{"compound": "(Zn, Hf) co-doped layered hexagonal AlN with 16.7% Zn and 16.7% Hf on the cation sites, layers held flat", "system": "epitaxially strained to the (0001) plane of the wurtzite phase at +2% biaxial strain, single Al32Zn8Hf8N48 SQS", "method": "r²SCAN+rVV10", "effective coordination number of Al": 3.7, "mean bond length of Al [Å]": 1.885, "effective coordination number of Zn": 3.7, "mean bond length of Zn [Å]": 1.997, "effective coordination number of Hf": 4.4, "mean bond length of Hf [Å]": 2.052}
{"compound": "AlN (wurtzite), Sr content 25% and Ge content 25% of cation sites", "system": "relaxed lattice parameters and positions (zero stress), one Al24Sr12Ge12N48 SQS, no configurational averaging", "method": "r²SCAN+rVV10", "effective coordination number of Al": 3.8, "mean bond length of Al [Å]": 1.910, "effective coordination number of Sr": 4.3, "mean bond length of Sr [Å]": 2.452, "effective coordination number of Ge": 3.7, "mean bond length of Ge [Å]": 1.879}
{"compound": "antipolar orthorhombic Pbca ZrO2 with cation fractions of 12.5% aluminum and 6.25% molybdenum", "system": "relaxed lattice parameters and positions (zero stress), one Zr26Al4Mo2O64 SQS, no configurational averaging", "method": "r²SCAN+rVV10", "effective coordination number of Al": 5.1, "mean bond length of Al [Å]": 1.943, "effective coordination number of Zr": 6.7, "mean bond length of Zr [Å]": 2.142, "effective coordination number of Mo": 5.4, "mean bond length of Mo [Å]": 1.918}
{"compound": "layered hexagonal (held flat) Al0.75Sc0.25N with Si on 6.25% of the cation sites and compensating vacancies on 2.08% of the cation sites", "system": "clamped to the wurtzite phase's (0001) plane at -2% biaxial strain, one quasi-random Al32Sc12Si3N48 cell", "method": "r²SCAN+rVV10", "effective coordination number of Al": 3.3, "mean bond length of Al [Å]": 1.803, "effective coordination number of Sc": 4.0, "mean bond length of Sc [Å]": 2.006, "effective coordination number of Si": 3.3, "mean bond length of Si [Å]": 1.671}
{"compound": "Ca-Ge codoped zincblende AlN with 25% and 25% of the cations replaced, respectively", "system": "relaxed lattice parameters and positions (zero stress), one Al24Ca12Ge12N48 SQS, no configurational averaging", "method": "r²SCAN+rVV10", "effective coordination number of Al": 3.8, "mean bond length of Al [Å]": 1.903, "effective coordination number of Ge": 3.8, "mean bond length of Ge [Å]": 1.886, "effective coordination number of Ca": 3.9, "mean bond length of Ca [Å]": 2.254}
{"compound": "polar o-Hf0.5Zr0.5O2 co-doped on the cation sublattice with Al (12.5%) and Mo (6.25%)", "system": "relaxed lattice parameters and positions (zero stress), one Hf13Zr13Al4Mo2O64 SQS, no configurational averaging", "method": "r²SCAN+rVV10", "effective coordination number of Al": 5.0, "mean bond length of Al [Å]": 1.920, "effective coordination number of Hf": 6.3, "mean bond length of Hf [Å]": 2.110, "effective coordination number of Zr": 6.4, "mean bond length of Zr [Å]": 2.130}
{"compound": "vacancy-compensated antipolar Pbca-HfO2 (6.25 cation% Al, 6.25 cation% Gd, 3.12% of O sites vacant)", "system": "relaxed lattice parameters and positions (zero stress), one Hf28Al2Gd2O62 SQS, no configurational averaging", "method": "r²SCAN+rVV10", "effective coordination number of Al": 5.4, "mean bond length of Al [Å]": 1.930, "effective coordination number of Hf": 6.6, "mean bond length of Hf [Å]": 2.122, "effective coordination number of Gd": 6.3, "mean bond length of Gd [Å]": 2.300}
{"compound": "cation-anion co-doped m-ZrO2 (P21/c), Al on 3.12% of cation sites, Cl on 1.56% of anion sites", "system": "relaxed lattice parameters and positions (zero stress), one Zr31AlO63Cl SQS, no configurational averaging", "method": "r²SCAN+rVV10", "effective coordination number of Al": 5.0, "mean bond length of Al [Å]": 1.914, "effective coordination number of Zr": 6.6, "mean bond length of Zr [Å]": 2.140, "effective coordination number of O": 3.4, "mean bond length of O [Å]": 2.133}
{"compound": "antipolar orthorhombic (Pbca) ZrO2 with Al on 12.5% of the cation sites and compensating vacancies on 3.12% of the O sites", "system": "clamped to the polar phase's (001) plane at 0% biaxial strain, in its own lowest orientation, one quasi-random Zr28Al4O62 cell", "method": "r²SCAN+rVV10", "effective coordination number of Al": 5.0, "mean bond length of Al [Å]": 1.900, "effective coordination number of Zr": 6.6, "mean bond length of Zr [Å]": 2.141, "effective coordination number of O": 3.2, "mean bond length of O [Å]": 2.102}
{"compound": "zinc blende AlN with Li on 4.17% of the cation sites and Ta on 4.17% of the cation sites", "system": "stress-free, one quasi-random Al44Li2Ta2N48 cell", "method": "r²SCAN+rVV10", "effective coordination number of Al": 3.9, "mean bond length of Al [Å]": 1.890, "effective coordination number of Ta": 4.0, "mean bond length of Ta [Å]": 1.936, "effective coordination number of Li": 3.7, "mean bond length of Li [Å]": 2.015}
{"compound": "rock salt AlN with Be on 12.5% of the cation sites and Ti on 12.5% of the cation sites", "system": "stress-free, one quasi-random Al36Be6Ti6N48 cell", "method": "r²SCAN+rVV10", "effective coordination number of Al": 5.9, "mean bond length of Al [Å]": 2.018, "effective coordination number of Ti": 5.6, "mean bond length of Ti [Å]": 2.030, "effective coordination number of Be": 3.2, "mean bond length of Be [Å]": 1.793}
{"compound": "zincblende AlN containing substitutional Si (4.17 at.%, cation basis) and C (4.17 at.%, anion basis)", "system": "relaxed lattice parameters and positions (zero stress), one Al46Si2C2N46 SQS, no configurational averaging", "method": "r²SCAN+rVV10", "effective coordination number of Al": 4.0, "mean bond length of Al [Å]": 1.894, "effective coordination number of Si": 4.0, "mean bond length of Si [Å]": 1.802, "effective coordination number of N": 4.0, "mean bond length of N [Å]": 1.889}
{"compound": "(Sr, Sn) co-doped layered hexagonal AlN with 8.33% Sr and 8.33% Sn on the cation sites, layers held flat", "system": "relaxed lattice parameters and positions (zero stress), one Al40Sr4Sn4N48 SQS, no configurational averaging", "method": "r²SCAN+rVV10", "effective coordination number of Al": 4.2, "mean bond length of Al [Å]": 1.954, "effective coordination number of Sr": 4.9, "mean bond length of Sr [Å]": 2.326, "effective coordination number of Sn": 4.8, "mean bond length of Sn [Å]": 2.097}
{"compound": "rs-AlN with 25 cation% Be and 25 cation% Ge", "system": "relaxed lattice parameters and positions (zero stress), one Al24Be12Ge12N48 SQS, no configurational averaging", "method": "r²SCAN+rVV10", "effective coordination number of Al": 5.9, "mean bond length of Al [Å]": 2.016, "effective coordination number of Ge": 5.8, "mean bond length of Ge [Å]": 1.995, "effective coordination number of Be": 3.0, "mean bond length of Be [Å]": 1.738}
{"compound": "layered hexagonal phase of AlN with silicon on 6.25% of the cation sites and a compensating cation-vacancy concentration of 2.08% of those sites, constrained to stay flat", "system": "epitaxially strained to the (0001) plane of the wurtzite phase at +1% biaxial strain, single Al44Si3N48 SQS", "method": "r²SCAN+rVV10", "effective coordination number of Al": 3.8, "mean bond length of Al [Å]": 1.848, "effective coordination number of Si": 3.7, "mean bond length of Si [Å]": 1.732, "effective coordination number of N": 3.7, "mean bond length of N [Å]": 1.838}